{"formula": "Fe2TaIn", "sg": "Fm-3m, #225", "xc": "DFT (r2SCAN)", "max. atomic moment [μ_B]": 2.35, "saturation magnetisation μ_0M_s [T]": 0.00, "absolute value of the spin polarization at E_F [%]": 0.0, "E(lowest non-FM order) − E(FM) [meV per magnetic atom]": -188}
{"formula": "NiVOF5", "sg": "Pc", "xc": "r2SCAN+U+rVV10", "max. atomic moment [μ_B]": 1.73, "saturation magnetisation μ_0M_s [T]": 0.00, "E(lowest non-FM order) − E(FM) [meV per magnetic atom]": -11}
{"formula": "NaNiRuO4", "sg": "Pm, #6", "xc": "r2SCAN+U", "max. atomic moment [μ_B]": 1.54, "saturation magnetisation μ_0M_s [T]": 0.01, "absolute value of the spin polarization at E_F [%]": 40}
{"formula": "EuPdPt2", "sg": "R-3m, #166", "xc": "DFT (r2SCAN)", "max. atomic moment [μ_B]": 6.73, "saturation magnetisation μ_0M_s [T]": 1.04, "absolute value of the spin polarization at E_F [%]": 52, "E(lowest non-FM order) − E(FM) [meV per magnetic atom]": 12}
{"formula": "Cs2AgFeF6", "sg": "R-3m, #166", "xc": "r2SCAN+U", "max. atomic moment [μ_B]": 4.09, "saturation magnetisation μ_0M_s [T]": 0.00, "E(lowest non-FM order) − E(FM) [meV per magnetic atom]": -1}
{"formula": "NiI4", "sg": "C2/m", "xc": "r2SCAN+rVV10", "max. atomic moment [μ_B]": 1.39, "saturation magnetisation μ_0M_s [T]": 0.14, "E(lowest non-FM order) − E(FM) [meV per magnetic atom]": 5}
{"formula": "Ba2La2Mn4O11", "sg": "I4/mmm, #139", "xc": "r2SCAN+U", "max. atomic moment [μ_B]": 3.28, "saturation magnetisation μ_0M_s [T]": 0.00, "E(lowest non-FM order) − E(FM) [meV per magnetic atom]": -9}
{"formula": "Ba4CoO5", "sg": "P4/nmm, #129", "xc": "r2SCAN+U", "max. atomic moment [μ_B]": 2.52, "saturation magnetisation μ_0M_s [T]": 0.18}